DFT results

formula & symmetry & functional & remark & result & experiment \\
\hline
AlLiSiO$_{4}$ & I$\bar{4}$ & r2SCAN meta-GGA & - & E$_{f}$ -2.99 eV/atom & AlLiSiO4 (eucryptite): formation enthalpy = -2115 kJ/mol, or -3.1315 eV/atom (298 K) \\
copper chloride (Cu$_{3}$Cl$_{4}$) & I$\bar{4}$2m & r²SCAN+rVV10 & the magnetic order is undecided & magnetic moment 0.14 Bohr magnetons per atom & - \\
HfTi2N3Cl3 & Pmmn & HSE06 hybrid DFT & - & computed band gap E$_{g}$ 1.97 eV & - \\
LiFeO2 & P4/mmm & r²SCAN+U & - & computed band gap E$_{g}$ 1.63 eV & - \\
rubidium vanadium oxide (RbV$_{2}$O$_{4}$) & C2/m & DFT (PBE) & - & ρ$_{calc}$ 4.17 g cm⁻³; energy relative to the most stable decomposition products 91 meV atom⁻¹; cohesive energy E$_{c}$ 5.62 eV/atom; electronic density of states at the Fermi level N(E$_{F}$) 0.60 per eV per atom & - \\
lead gold sulfide (PbAu$_{2}$S$_{2}$) & P2$_{1}$/c & r²SCAN+rVV10 & - & ρ$_{calc}$ 9.22 g cm⁻³; energy relative to the most stable decomposition products 10 meV atom⁻¹; cohesive energy E$_{c}$ 3.67 eV/atom & - \\
barium iron molybdenum oxide (Ba$_{3}$Fe$_{4}$MoO$_{12}$) & R3 & r²SCAN+U & - & E$_{f}$ -2.21 eV/atom & - \\
DyPtSn & P-62m & r2SCAN meta-GGA & - & elastic shear modulus 60.1 GPa; E 155 GPa & - \\
praseodymium bismuth telluride (Pr$_{3}$BiTe$_{3}$) & R3c & DFT (PBE) & - & V/N 32.1 Å³ per atom & - \\
Ta2Ni9Zn & R-3m & r2SCAN meta-GGA & - & magnetic moment 0.00 Bohr magnetons per atom & - \\
RbTaF6 & Fm-3m & r2SCAN meta-GGA & - & V/N 26.3 Å³ per atom & - \\
niobium iron arsenide (NbFeAs) & F$\bar{4}$3m & DFT (PBE) & - & computed E$_{g}$ (direct) 1.26 eV & - \\